Computed values

polar orthorhombic (space group No. 29) HfO2 co-substituted with La (6.25% of cation sites) and Sc (6.25% of cation sites) plus compensating O-site vacancies (3.12% of O sites), zero stress, one Hf28La2Sc2O62 special quasirandom structure (SQS) by LDA (remark: not checked against measurements) => Hill bulk modulus 211 GPa, Hill shear modulus 101 GPa
monoclinic ZrO2 (space group P21/c) with 6.25% Ce on the cation sublattice, the dopants stacked plane by plane in adjacent cation planes perpendicular to the c axis of the polar phase, Zr30Ce2O64 supercell, cell shape and volume relaxed to zero stress by r2SCAN+rVV10 (remark: not checked against measurements) => Hill bulk modulus 156 GPa, Hill shear modulus 88 GPa
tetragonal polymorph of ZrO2 (P42/nmc) with 12.5% of its cation sites taken by La and 12.5% by Nb, zero stress, one Zr24La4Nb4O64 special quasirandom structure (SQS) by r2SCAN+rVV10 (remark: not checked against measurements; the tetragonal cell is distorted, and is tetragonal only on average) => Hill bulk modulus 188 GPa, Hill shear modulus 55 GPa
polar orthorhombic (Pca21) Hf0.5Zr0.5O2 with Ti on 9.38% of the cation sites, zero stress, one Zr15Hf14Ti3O64 special quasirandom structure (SQS) by r²SCAN (remark: not checked against measurements) => Hill bulk modulus 172 GPa, Hill shear modulus 99 GPa
tetragonal P42/nmc phase of Hf0.5Zr0.5O2 with Y (3.12% of cation sites) and Sc (3.12% of cation sites), charge-balanced by vacancies on 1.56% of the O sublattice, zero stress, one Hf15Zr15YScO63 special quasirandom structure (SQS) by r2SCAN+rVV10 (remark: not checked against measurements) => Hill bulk modulus 193 GPa, Hill shear modulus 65 GPa
(Lu, Nb) co-doped monoclinic HfO2 (P21/c) with 3.12% Lu and 3.12% Nb on the cation sites, zero stress, one Hf30LuNbO64 special quasirandom structure (SQS) by r2SCAN+rVV10 (remark: not checked against measurements) => Hill bulk modulus 187 GPa, Hill shear modulus 103 GPa
Lu-doped polar orthorhombic ZrO2 (Pca2₁) with Lu on 6.25% of cation sites and charge-compensating vacancies on 1.56% of O sites, zero stress, one Zr30Lu2O63 special quasirandom structure (SQS) by r2SCAN+rVV10 (remark: not checked against measurements) => Hill bulk modulus 209 GPa, Hill shear modulus 101 GPa
polar orthorhombic (space group No. 29) ZrO2 co-substituted with Y (6.25% of cation sites) and Sc (6.25% of cation sites) plus compensating O-site vacancies (3.12% of O sites), zero stress, one Zr28Y2Sc2O62 special quasirandom structure (SQS) by GGA-PBEsol (remark: not checked against measurements; a more distorted form of the stress-free polar phase is lower) => Hill bulk modulus 202 GPa, Hill shear modulus 86 GPa
polar orthorhombic (Pca21) Hf0.5Zr0.5O2 with Si on 6.25% of the cation sites, zero stress, one Hf15Zr15Si2O64 special quasirandom structure (SQS) by r2SCAN+rVV10 (remark: not checked against measurements; uncertain, as one strain is very soft) => Hill bulk modulus 188 GPa, Hill shear modulus 77 GPa
polar orthorhombic (Pca21) HfO2 with Zr on 50% of the cation sites, zero stress, one Hf16Zr16O64 special quasirandom structure (SQS) by GGA-PBEsol (remark: not checked against measurements) => Hill bulk modulus 215 GPa, Hill shear modulus 109 GPa
polar orthorhombic (space group No. 29) HfO2 co-substituted with Al (12.5% of cation sites) and Si (6.25% of cation sites) plus compensating O-site vacancies (3.12% of O sites), zero stress, one Hf26Al4Si2O62 special quasirandom structure (SQS) by LDA (remark: not checked against measurements; uncertain, as one strain is very soft) => Hill bulk modulus 201 GPa, Hill shear modulus 77 GPa
Fe-doped polar orthorhombic HfO2 (Pca2₁) with Fe on 12.5% of cation sites and charge-compensating vacancies on 3.12% of O sites, zero stress, one Hf28Fe4O62 special quasirandom structure (SQS) by GGA-PBEsol (remark: not checked against measurements; the gap is narrow, which makes responses unsure) => Hill bulk modulus 182 GPa, Hill shear modulus 85 GPa